First-principles data

When ZnO (P63mc) (wurtzite structure, under a constant hydrostatic pressure of 4 GPa, in shear on (0001) along [1-100], other stresses relaxed, stress and strain counted from the hydrostatic state) is calculated with HSE06 on r2SCAN geometries (remark: not checked against measurements), the theoretical strength in shear τth (estimated at the strain of the r²SCAN stress peak) is 8.38 GPa. We ran r2SCAN+rVV10 on a one-layer CuLaP2Se6 sheet adopting the CuInP2S6 structure (P↑, relaxed from a polar initial configuration) (remark: another form is lower than the polar one) and found that its a-axis lattice constant is 6.601 Å. When a C atom (bonded to 3 H and N; one of 4 alike) of intact adsorbed Hf(NEtMe)4 on bare Si(100) p(2×2) surface with tilted dimers (surface coverage 0.42 nm⁻²) is calculated with HSE06 ΔSCF on r2SCAN+rVV10 geometries (remark: its lab check passed, but had no case like this), the binding energy Eb of the carbon 1s level with respect to the vacuum level of the surface without adsorbates (calibrated to one measured line) is 290.86 eV. When the band of the skeletal bend at N bonded to two C, Ir and Ti (mixed with the symmetric Ti-N stretch of N bonded to two C, Ir and Ti; rock of CH3 bonded to N; the higher in wavenumber of 2 such; one mode per cell) at the reacting site after the step Ti(NMe2)4 → Ti(NMe2)3* + NMe2* on clean (111) surface of iridium (supercell cross-section 1.0 nm²) is calculated with r2SCAN+rVV10 (remark: the product may have lower forms), the share of the assigned vibration in the band is 27 %. We ran rev-vdW-DF2 on subsurface interstitial O under the TiN(100) surface (the most weakly bound atom of an adsorbed layer of 5.6 O atoms/nm² (4 per cell), with the others left on the surface, most stable site 2.15 to 4.3 Å deep) (remark: metastable, as a structure with a displaced host atom lies over 1 eV lower) and found that its maximum displacement of a substrate atom due to all O atoms in the supercell is 0.81 Å and its energy cost of the host-lattice distortion caused by all O atoms in the cell together is 8.12 eV. We ran HSE06 on a missing oxygen atom near the interface of o-Hf0.5Zr0.5O2(100) on a-Al2O3 (1.0 Å into the amorphous Al2O3 from interface 2, at a site bonded to 2 Al + 1 Zr, Fermi level at the VBM of orthorhombic Hf0.5Zr0.5O2, against O2 molecules) (remark: one site in one model; a lower structure may be missing; not checked against measurements) and found that its formation energy of the defect with charge q = +2 is -0.80 eV. When Mn on In's site in zinc-blende InP (F-43m) (charge -1, spin 5/2, about Td symmetry, nucleus: P with 4 In at 2.55 to 2.57 Å, 6.43 Å from the atom with the most spin, mean of 12 alike) is calculated with PBEsol on HSE06 geometries (remark: the isotropic part lacks core polarization; in a test radical the isotropic part was over 25% off the all-electron value), the isotropic hfcc a(³¹P) is 5.51 MHz and the anisotropic part of the ³¹P hyperfine tensor, (A∥ − a_iso)/2 is 0.64 MHz. When an aluminum atom occupying a silicon lattice site adjacent to an aluminum atom occupying a silicon lattice site in sinoite (Si2N2O) (energetically preferred configuration in each charge state) is calculated with r2SCAN (remark: the supercell may bias an open shell's anisotropy; not checked against measurements), the gradient of formation energy against tensile biaxial strain, (001) plane, charge -1, p-type limit (EF at VBM) is -211 meV/% and the strain derivative of the defect formation energy under uniaxial tension along [100], charge state -1, Fermi level at the VBM is -119 meV/%. We ran harmonic transition-state theory on RPBE//rev-vdW-DF2 on the reaction HCOOH* → HCO* + OH* on Ru(0001) precovered with 5.9 CH3 per nm² (1.02 nm² cell) (remark: any barrier to entering the layer is left out) and found that its log10 of the probability of reaction per impinging gas molecule at 300 °C, provided the layer does not block it is -10.1. When centrosymmetric orthorhombic (Pbcn) Hf0.5Zr0.5O2 with Y dopants on 6.25% and W dopants on 3.12% of the metal sites (zero stress, one Zr15Hf14Y2WO64 special quasirandom structure (SQS)) is calculated with HSE06 on r2SCAN+rVV10 geometries (remark: not checked against measurements), the calculated bandgap (counting any defect levels) is 4.55 eV. When an In atom (bonded to 6 O; 2.66 Å from the defect) at interstitial H (charge -1; as a hydroxyl; nearest metals In at 2.6 Å, In at 2.6 Å, In at 2.7 Å, In at 2.7 Å and In at 3.1 Å) in amorphous In-Ga-O with In:Ga = 3:1 is calculated with r2SCAN (remark: such values missed their lab check, which had only other elements; a learned potential made the glass; metals trap two of the electrons, and in HSE06 such forms are almost never as stable as charge +1; includes a lasting rearrangement of the glass), the nuclear quadrupole interaction constant C_Q(¹¹⁵In) is 155 MHz and the asymmetry ηQ of the quadrupole coupling tensor is 0.64. When an adlayer of atomic O on Al-terminated D023-ZrAl3(110) (1.47 nm² cell) is calculated with r2SCAN+rVV10//rev-vdW-DF2 (remark: not checked against measurements; the surface itself rearranges; at best metastable in rev-vdW-DF2; lies above a mixture of thinner and denser layers in rev-vdW-DF2), the adlayer formation energy per adsorbate at 10.2/nm², with gas-phase O2 as the reference state is -4.53 eV and the adlayer formation energy per adsorbate at 14.3/nm², with gas-phase O2 as the reference state is -4.58 eV. We ran r2SCAN with a full core hole on an O atom (neighbours Ga at 1.82 Å (which has 4 O), Zn at 1.93 Å (4 O), Zn at 1.96 Å (3 O); 2.5 Å from the defect) at an O vacancy (charge 0; the missing O was bonded to 1 Ga and 3 Zn; nearest metals Zn at 1.5 Å, Zn at 1.6 Å, Zn at 1.6 Å, Ga at 2.6 Å and Zn at 3.2 Å) in amorphous Ga-Zn-O with Ga:Zn = 1:5 (broadening of 1 eV, energy axis shifted so the ZnO peak matches experiment) (remark: such values missed their lab check; a learned potential made the glass) and found that its E_onset (O K-edge, σ = 0.25 Mb) is 531.43 eV, its center of mass of the O K-edge XAS spectrum between 528 and 548 eV is 538.75 eV, its oxygen K-edge absorption peak energy (1st of 4 peaks) is 534.0 eV, its O K-edge NEXAFS peak energy (2nd peak out of 4) is 537.4 eV, its E_peak (O K-edge absorption, peak 3 of 4) is 542.0 eV and its O K-edge NEXAFS peak position (4th of 4) is 544.1 eV. When wurtzite-type GaN with magnesium substituted on 12.5% and tin on 12.5% of the cation sites (zero stress, one Ga36Mg6Sn6N48 special quasirandom structure (SQS)) is calculated with PBEsol (remark: the same calculation in r2SCAN+rVV10 missed its lab check), the high-frequency relative permittivity ε∞ perpendicular to c is 6.28 and the out-of-plane optical dielectric constant (parallel to c) is 6.58. When the aqueous cleavage of the Si-O bond of Si(OH)2F-OSiH3 (a cluster model of SiO2) by HF (2 further explicit waters, etchant at 1 mol/L, associative path) is calculated with ωB97M-V/C-PCM//B3LYP-D4 (remark: this method missed its lab check; the change with temperature is unreliable), the base-10 logarithm of the per-bond Eyring rate in s⁻¹ at 80 °C and an etchant concentration of 1 mol L⁻¹ is 2.9. We ran HSE06-D3(BJ)//r2SCAN+rVV10 with a ωB97M-V cluster correction on the etch step (*O)3SiF + HF(g) + H2O(g) → (*O)2SiF2 + *OH + H2O(g) (HF breaking the Si-O back bond, with H2O as the proton's relay) on amorphous SiO2 surface with 1.4 free OH/nm² (central Si with r(Si–F) = 1.58 Å and r(Si–O) = 1.63, 1.63, 1.65 Å before reaction, scissile bond 1.65 Å, A_cell = 1.45 nm²) (remark: not checked against measurements; one patch of a glass that a learned potential made; one site of one small amorphous model; other bonds change too; the surface is metastable, as it has a lower form) and found that its energy of reaction for infinitely separated reactants and products is -2.03 eV, its ΔE_rxn from isolated reactants to adsorbed products (before desorption) is -2.51 eV and its E_des of the gaseous product is 0.49 eV.